Task: estimate the r2SCAN+U result for Ac2MnCrO6 [Cmmm].
Answer: magnetization M 0.00 μB per atom

Q: What does r2SCAN+rVV10 give for PaHIBr [R3m]?
A: The CIE 1976 lightness is 40, the a* (CIELAB colour) is -2, the b* value is -9 and the chroma in the CIE L*a*b* colour space is 9.

Task: estimate the r2SCAN+U+rVV10 result for NiK₂Cl₅ [I4mm].
Answer: in-plane (ab) electron effective mass 1.9 m₀ and conduction-band effective mass along c 39 m₀

Q: What does r2SCAN meta-GGA give for ordered Na₀.₅Li₂.₅Sn₂ [R3m]?
A: The E_f is -0.27 eV/atom.

Q: What does r2SCAN meta-GGA give for NiSc₃Y₃Te₂ [P6̄2m]?
A: The average Bader volume of Y is 19.3 Å3, the average Bader volume of Sc is 16.7 Å3, the average Bader volume of Ni is 33.8 Å3 and the average Bader volume of Te is 38.4 Å3.

Task: estimate the r2SCAN+rVV10 result for C26H16N8O2 [P-1].
Answer: elastic tensor component C11 16.2 GPa, elastic tensor component C12 9.7 GPa, elastic tensor component C13 8.7 GPa, elastic tensor component C22 23.5 GPa, elastic tensor component C23 19.5 GPa and elastic tensor component C33 27.7 GPa

Task: estimate the HSE06 hybrid DFT result for AgScPo₂ [P3̄m1].
Answer: calculated smallest valence-to-conduction band separation at the same k-point 1.24 eV and calculated band gap including spin-orbit coupling 0.00 eV

Q: What does r2SCAN meta-GGA give for Ag₅Si₂S₇ [Cc]?
A: The bulk elastic modulus is 53 GPa.

Task: estimate the r2SCAN meta-GGA result for VMg₂N₃ [C2/c].
Answer: E_hull 21 meV per atom, cohesive energy 4.88 eV/atom and mass per unit volume 3.52 g/cm³

Task: estimate the r2SCAN meta-GGA result for Ga₂Ag₈Mg [C2/m].
Answer: average Mg Bader charge 1.57 e, average Ag Bader charge -0.25 e and average Ga Bader charge 0.23 e

Q: What does r2SCAN meta-GGA give for Ga₈NiCo₂ [Cmmm]?
A: The cell volume per atom is 15.6 Å3/atom.

Q: What does r2SCAN meta-GGA give for CuIrTi₂ [Fm3̄m]?
A: The N(EF) is 0.95 per eV per atom.

Task: estimate the r2SCAN meta-GGA result for Cu₆Rh₂Ni [P1̄].
Answer: d ln μ/d ln V of the magnetic moment μ 3.32 and K 189 GPa

Task: estimate the r2SCAN meta-GGA result for ordered Ba₀.₅Sr₀.₅Ag [Amm2].
Answer: shortest Ag–Ag bond length 2.92 Å, first-neighbor distance r(Sr–Ag) 3.34 Å and first-neighbor distance r(Ba–Ag) 3.45 Å

Q: What does r2SCAN+U+rVV10 give for CrRb₃Br₆ [R3̄c]?
A: The in-plane (ab) electron effective mass is 6.6 m₀ and the conduction-band effective mass along c is 7.9 m₀.

Task: estimate the r2SCAN meta-GGA result for BaSc₂Se₄O₁₂ [P1̄].
Answer: elastic tensor component C45 4.5 GPa, elastic tensor component C46 -3.6 GPa and elastic tensor component C56 10.4 GPa

Task: estimate the r2SCAN meta-GGA result for Ag2Mn2AlS6 [C2/m] (remark: metallic, and in good metals electrons carry most of the heat).
Answer: ratio of bulk modulus to shear modulus 2.71, compressional wave velocity 4.49 km s⁻¹, vt 2.23 km s⁻¹, Debye-averaged speed of sound 2.50 km s⁻¹, θ_Debye 282 K and minimum lattice thermal conductivity 0.71 W/mK

Q: What does r2SCAN meta-GGA give for Ga₂Ir₃Hf [P4/mmm]?
A: The average Hf Bader charge is 1.74 e, the average Ir Bader charge is -1.15 e and the average Ga Bader charge is 0.85 e.

Task: estimate the HSE06 hybrid DFT result for CoMgFrF₆ [Imma].
Answer: maximum absolute local magnetic moment on Co (atomic-sphere integration) 3.21 Bohr magnetons and maximum absolute local magnetic moment on F (atomic-sphere integration) 0.10 Bohr magnetons

Q: What does r2SCAN meta-GGA give for NiZr₄Ge [P4/mcc]?
A: The worst-axis ρ0λ is 25.6 ×10⁻¹⁶ Ω m² and the degree of transport spin polarisation is 5 %.

Task: estimate the r2SCAN meta-GGA result for Nb₂MgO₆ [P2₁/c].
Answer: average Bader volume of Mg 4.5 Å3, average Bader volume of Nb 9.3 Å3 and average Bader volume of O 14.1 Å3

Q: What does r2SCAN meta-GGA give for SrGa₂Se₄O₁₂ [P1̄]?
A: The dE_g/dP is -18.3 meV/GPa, the calculated derivative of the band gap with respect to ln V is 1.07 eV, the calculated aV (lowest direct gap) is 1.00 eV and the K is 58.7 GPa.

Q: What does r2SCAN meta-GGA give for Al₂Ir₃Mg [P4/mmm]?
A: The N(EF) is 0.17 per eV per atom.

Task: estimate the r2SCAN shifted to the HSE06 gap result for CaGaSiH [P3m1].
Answer: n∞ 3.53, clamped-ion dielectric permittivity ε(∞) 12.5, real refractive index (589 nm) 4.67, long-wavelength birefringence 0.292, birefringence Δn at 589 nm 0.508 and photon energy hν at the 1 per micron onset of direct absorption 1.83 eV